Calculated properties

- RuOsS4 [P21/c, #14]: r2SCAN+rVV10 E_form -0.6 eV per atom
- HfMnBi [P4/nmm, #129], no spin: r2SCAN meta-GGA E_form 0.1 eV per atom
- CuNbO3 [P-1]: r2SCAN meta-GGA E_form -2.1 eV per atom
- LiCu5Mg3Zn4Al4Se16 [P1, #1]: r2SCAN meta-GGA E_form -0.9 eV per atom
- Na2ThCl6 [P42/mnm, #136]: r2SCAN+rVV10 E_form -2.4 eV per atom
- Co2Be3 [R-3m]: r2SCAN meta-GGA E_form -0.1 eV per atom
- La3BiO4S2 [P3m1, #156]: r2SCAN+rVV10 E_form -2.9 eV per atom
- β-Mo8O23: r2SCAN+U E_form -1.9 eV per atom [lab value: formation enthalpy -5823.8 kJ/mol (298 K)]